RPBE//rev-vdW-DF2 gives the reaction N2H4* → 2 NH2* on Mo(110) precovered with 2.3 (Cp) per nm² (1.75 nm² cell) (remark: the clean surface's cell may differ in width) an energy of the transition state less that on the clean surface, both relative to the gas of 0.71 eV.
RPBE//rev-vdW-DF2 predicts that the reaction HF* → F* + H* on Ru(0001) precovered with 9.8 F per nm² (1.02 nm² cell) (remark: the barrier may be too high, as the path starts above the reactants' lowest state; the layer rearranges into a higher form than its reference, and a lower one may exist; it binds differently on the clean surface) has an energy of the transition state less that on the clean surface, both relative to the gas of 0.89 eV.
optB88-vdW//rev-vdW-DF2 gives the reaction Ir(acac)(CO)2* + O* → Ir(CH3C(O)CC(CH3)O)(CO)2* + OH* on Ir(111) precovered with 5.0 O per nm² (1.61 nm² cell, acac: acetylacetonate) (remark: the same calculation in rev-vdW-DF2 missed its lab check on clean surfaces' barriers; the clean surface's cell may differ in width) an energy of the transition state less that on the clean surface, both relative to the gas of 1.04 eV.
RPBE//rev-vdW-DF2 predicts that the reaction H2* → 2 H* on Rh(111) precovered with 1.3 (Cp) per nm² (1.57 nm² cell) (remark: the clean surface's cell may differ in width) has an energy of the transition state less that on the clean surface, both relative to the gas of 0.07 eV.
optB88-vdW//rev-vdW-DF2 predicts that the reaction AlI3* → AlI2* + I* on Al/Ni-terminated NiAl(110) precovered with 12.8 Al per nm² (0.94 nm² cell) (remark: the same calculation in rev-vdW-DF2 missed its lab check on clean surfaces' barriers; the clean surface's value is doubtful) has an energy of the transition state less that on the clean surface, both relative to the gas of 0.43 eV.
RPBE//rev-vdW-DF2 predicts that the elementary step MoO₂Cl₂* → MoOCl₂* + O* on the Si termination of tetragonal MoSi₂(112) at 7.3 nm⁻² H precoverage (periodic surface cell of 1.24 square nanometres) (remark: the surface itself rearranges; the layer rearranges into a higher form than its reference, and a lower one may exist; the clean surface was searched harder than the layer) has an energy of the transition state less that on the clean surface, both relative to the gas of 0.56 eV.